Simulation summary

Q: What does r2SCAN+rVV10 give for the band of the Si-O stretch of OH bonded to Si (mixed with the motion of the slab's own bonds; 2 modes per cell) at the reacting site before the step O-HfBr3* + NH3 → O-HfBr2(NH2)* + HBr (earlier: HfBr4 binds at O-H and loses Br as HBr) on α-cristobalite SiO2(101) with 4.9 single silanols per nm² (1.6 nm² cell) (remark: such values missed their lab check in r2SCAN+rVV10)?
A: The harmonic vibrational frequency of the band's lowest mode is 962 cm^-1, the ν̃_harm of the band's highest-wavenumber component is 988 cm^-1, the harmonic vibrational frequency for an electric field normal to the surface is 965 cm^-1 and the harmonic wavenumber for an electric field parallel to the surface is 980 cm^-1.